- unsupported (100) nanosheet of 8 cation layers taken from cubic rock-salt GaN (Fm-3m), double-sided adsorption, 2 H2O per side per (2×2) cell of 36 Å²: one-shot HSE06 on r2SCAN+rVV10 orbitals and geometries (remark: the same calculation in r2SCAN+rVV10 missed its lab check; it may have no barrier to the lower form; only metastable) surface formation energy (mean of both faces, relative to the crystal and free H2O at 0 K) -1.35 J/m2, E_ads per H2O on the clean slab (negative if exothermic) -2.633 eV
- a free-standing (100) film of 2 cation layers cut from antipolar orthorhombic (Pbca) ZrO2, indexed on a 10.1 × 5.3 × 5.1 Å cell, bare: r2SCAN on r2SCAN+rVV10 geometries (remark: not checked against measurements; it may have no barrier to the lower form; only metastable) surface formation energy (mean of both faces) 1.73 J/m2, energy with respect to the bulk monoclinic (P21/c) phase 1481.2 meV per cation, size of the vacuum-level shift from one face to the other 0.00 eV